| crystal | symmetry | system | theory | remark | result |
|---|---|---|---|---|---|
| amorphous HfO2 with 6.7 F/nm² | - | reaction Hf* + 4 F* + 4 HI(g) → Hf vacancy + HfI4(g) + 4 HF(g) at a top Hf atom (originally bonded to 5 F and 1 O), 1.19 nm² surface cell | RPBE//r2SCAN+rVV10 | r2SCAN+rVV10 missed its lab check on which materials etch; one patch of a glass that a learned potential made; the surface is metastable, as it has a lower form | net reaction energy per atom removed 3.00 eV |
| e + CF3CH2I → H + CF3CHI+ + 2e (dissociative ionization, gas phase) | - | parent molecule: 1,1,1-trifluoro-2-iodoethane | CCSD(T)//ωB97X-D3(BJ) | - | thermochemical onset at 0 K 13.04 eV |
| clean (0001) facet of Ru | - | reaction RuCp2 → C10H9Ru* + H* (by C-H scission; RuCp2 = bis(cyclopentadienyl)ruthenium) at a full inhibitor layer of aniline (bound by aniline → C6H6N* + ½ H2; 1.9 per nm²), 1.57 nm² surface unit cell, gas-phase pressure of 10 Pa | transition-state theory on optB88-vdW//r2SCAN+rVV10 | not checked against measurements; assumes that the H is carried off; with estimated vibrations | common logarithm of the net per-site reaction rate in s⁻¹ at 150 °C, competition from other reactions ignored 4.2; common logarithm of the net per-site reaction rate in s⁻¹ at 250 °C, competition from other reactions ignored 3.8; common logarithm of the net per-site reaction rate in s⁻¹ at 350 °C, competition from other reactions ignored 3.3 |
| 4H-SiC(0001) surface functionalized with one OH at each top-layer Si site | - | F atom (bonded to B; accepting an H bond from O; one of 2 alike) of intact adsorbed BF3, adsorbed at a surface density of 1.02 × 10¹⁴ per cm² | r2SCAN ΔSCF on r2SCAN+rVV10 geometries | not checked against measurements; an idealized termination | F 1s binding energy shift relative to F bonded to B in gas-phase BF3 -3.65 eV; F 1s BE shift, initial-state part (reference: F bonded to B in gas-phase BF3) -1.80 eV; final-state effect on the F 1s core-electron binding energy shift from F bonded to B in gaseous BF3 -1.85 eV |
| aqueous Si-O scission with H3PO4 as the etching species (Si(OSiH3)2Cl-OSiH3 cluster for SiO2) | - | 3 additional explicit water molecules, 1 M etchant, associative mechanism | ωB97M-V/SMD//B3LYP-D4 | this method missed its lab check | Gibbs energy of activation at 25 °C taken as the largest increase from the reactants or any preceding minimum 79.3 kJ/mol; log10 of the pseudo-first-order Eyring rate constant per bond in s⁻¹ at 25 °C and 1 mol/L etchant -1.1; log10 of the dilute-limit bimolecular TST rate constant per bond in M⁻¹ s⁻¹ at 25 °C -1.1 |
| gaseous AsH2(SMe) | - | name: (methanethiolato)arsine | r2SCAN-D4//ωB97X-D3(BJ) | not checked against measurements | IE_v 8.88 eV; adiabatic IE 8.40 eV; electron affinity E(optimized neutral) − E(optimized anion) 0.23 eV; vertical photodetachment energy of the anion 1.23 eV |
| HZO (HfZrO4) | Cmmm, #65 | point defect Cu_{i} | HSE06 | a lower state may be missing; less sure for a partly filled d or f shell; the host's gap may be too narrow; this method missed its lab check | trap level Et − Ev (3+/2+) 0.50 eV; trap depth Ec − Et (3+/2+) 4.81 eV; trap level Et − Ev (2+/+) 2.31 eV; trap depth Ec − Et (2+/+) 3.01 eV |
| gas-phase reaction Ge(iPr-fmd)2 → Ge(iPr-fmd) + iPr-fmd | - | iPr-fmd: N,N'-diisopropylformamidinato | a collision-limit estimate on PBE0-D3(BJ) | not checked against measurements | upper-limit estimate of log10(k∞ / s⁻¹) at T = 200 °C -10.1; upper-limit estimate of log10(k∞ / s⁻¹) at T = 300 °C -4.5; upper-limit estimate of log10(k∞ / s⁻¹) at T = 400 °C -0.6 |
| mixed-dimer (2×4) reconstruction of otherwise bare GaP(001) | - | reaction H2(g) + CH3* → H* + CH4(g) (exchange with a surface group; the molecule's H atom bonds to the surface group's C atom, and the rest of the molecule stays on the surface) at a surface Ga atom, next to an H-covered P atom, in-plane cell area 2.36 nm² | r2SCAN+rVV10 | - | d(H–C) at the TS (bond formed) 1.48 Å; d(H–H) at the TS (bond cleaved) 1.09 Å; TS bond length of the Ga–C bond that is cleaved 2.21 Å; minimum possible magnitude of the imaginary frequency at the saddle point 1440 1/cm |
| cubic Y2O3 | Ia-3 | B on O's site | HSE06 | - | zero-phonon energy for hole capture at a centre of charge +3 2.94 eV; lattice relaxation energy for hole capture by the +3 charge state 2.83 eV |
| the gas-phase addition WO2Cl2 + NH3 → WO(NH2)(OH)Cl2 | - | - | transition-state theory with Eckart tunneling on PBE0-D3(BJ)//ωB97X-D3(BJ) | not checked against measurements; may be far slower at low pressure | log10 of the high-pressure-limit rate constant (cm³ molecule⁻¹ s⁻¹) at 100 °C -21.9; log10 of the high-pressure-limit rate constant (cm³ molecule⁻¹ s⁻¹) at 200 °C -20.2; log10 of the high-pressure-limit rate constant (cm³ molecule⁻¹ s⁻¹) at 300 °C -19.1; log10 of the high-pressure-limit rate constant (cm³ molecule⁻¹ s⁻¹) at 400 °C -18.2 |
| BCl2 adsorbed on Mo(110) | - | - | r2SCAN+rVV10//rev-vdW-DF2 | the same calculation in rev-vdW-DF2 missed its lab check; some starts fell apart, so it may be short-lived | formation energy (gas-phase references: HCl, BH3, H2) -3.57 eV |
| GaAs | F-43m | recoiling As atom, bonded to 4 Ga, 144-atom cell at 0 K, kicked about 3° off [-1-1-1], 3° from pointing at a bonded neighbour, on a line that passes 0.1 Å from the Ga atom 2.5 Å ahead, one trajectory after a recoil of 10.9 eV | r2SCAN | not checked against measurements | excess energy of the relaxed damaged cell over the undamaged cell 5.29 eV |
| amorphous Ta2O5 | - | reaction Ta-O + NH3 → Ta-NH2 + H-O of one molecule with one Ta-O bond, at one 2.07 Å bond picked as typical, with the attacked Ta bonded to 6 O, and the leaving O to 3 Ta at angles of 106° and 106° to the bond | r2SCAN+rVV10 | barely checked against measurements; a learned potential made the glass; other bonds change too; probably about 0.2 eV too low, to judge by coupled cluster on molecules; the search is unsure in glasses with a metal; the attacked bond doesn't fully break; a higher saddle may lie on the way | barrier height ΔE‡ relative to the infinitely separated molecule and glass 1.71 eV |
| diamond cubic Si | Fd-3m | Al on Si's site, charge -1, no free-carrier scattering, 1e20 defects/cm³ | r2SCAN + T-matrix and Boltzmann transport | this method missed its lab check on dopants that give free carriers | average phonon-defect relaxation rate 1/τ at 1 THz, force-constant change only 0.018 ns⁻¹; average phonon-defect relaxation rate 1/τ at 1.5 THz, force-constant change only 0.094 ns⁻¹; average phonon-defect relaxation rate 1/τ at 2 THz, force-constant change only 0.33 ns⁻¹; average phonon-defect relaxation rate 1/τ at 3 THz, force-constant change only 3.4 ns⁻¹; average phonon-defect relaxation rate 1/τ at 4 THz, force-constant change only 43 ns⁻¹; average phonon-defect relaxation rate 1/τ at 6 THz, force-constant change only 35 ns⁻¹ |
| C diffusion along the bcc Nb Σ5[001](310) STGB | - | - | RPBE | the same calculation in r2SCAN missed its lab check | segregation energy relative to the most stable site in bulk Nb (negative = favourable) -1.00 eV |